| Crystal | Space group | Case | Method | Remark | Result |
|---|---|---|---|---|---|
| Y5In3O12 | P1 | - | GGA-PBEsol | - | static ε_r 19.5 |
| CdZnTe2 | I-42d | (110) surface, 8.9 Å film | GGA-PBEsol | - | VBM depth below vacuum 5.25 eV |
| R8 Si | R-3 | (10-10) surface, 6.1 Å thick hydrogen-passivated film | PW91 | - | electron affinity (EA) 3.62 eV |
| MnFe3 | Cmmm | (010) surface, 3.9 Å film | optB88-vdW | doubtful | electron work function 4.73 eV |
| beta-InGaO3 | - | - | DFT-LDA | doubtful: it includes the strain energy of another functional's geometry | formation energy per atom -2.04 eV per atom |
| wurtzite MgTe | P63mc | (11-20) surface, 6.9 Å film | r2SCAN meta-GGA | - | VBM depth below vacuum 6.05 eV |
| MoSeTe | P63mc | sheet, 3 layers | vdW-DF-C09 | doubtful | electron affinity (EA) 3.48 eV |
| GaAlO3 | - | slab cut parallel to the (100) plane, approximately 12 Å thick, indexed in the ordered unit cell, with In on the outermost Al sites | GGA-PBE | - | VBM depth below vacuum 6.61 eV |